With SCAN, we obtain for Pb4ZnS2Te3 (space group Cm) a hole mass (harmonic mean over directions) of 0.826 m_e. With PBEsol, we obtain for MgCdZn2O4 (space group P3m1) (+0.75% uniaxial strain along [11-20]) a hole mass (harmonic mean over directions) of 0.478 m_e, an energy relative to the unstrained cell of 0.201 meV/atom and a uniaxial stress, positive in tension of 0.718 GPa.